DFT results

Compound, Symmetry, Method, Remark, Result
CoNi2Pt3Cu6, C2/m, DFT-r2SCAN, -, mean distance from Co to its 12 nearest neighbours 2.567 Å; mean distance from Ni to its 12 nearest neighbours 2.562 Å
Ta2Al3Co3, C222, DFT-r2SCAN, doubtful, mean distance from Co to its 12 nearest neighbours 2.712 Å
Zr3Ir6Fe2Co, C2/m, DFT-PBEsol, -, mean distance from Co to its 12 nearest neighbours 2.736 Å; mean distance from Fe to its 12 nearest neighbours 2.745 Å
Mn8FeCoGa2, P-1, DFT-PBEsol, doubtful, mean distance from Co to its 12 nearest neighbours 2.483 Å